PW6B95-D3(BJ)//ωB97X-D3(BJ) gives the metathesis reaction NbF5 + SiH2I2 → NbF4I + SiH2FI in the gas phase (remark: not checked against measurements) a ΔrH(298 K) of -15.0 kJ mol⁻¹.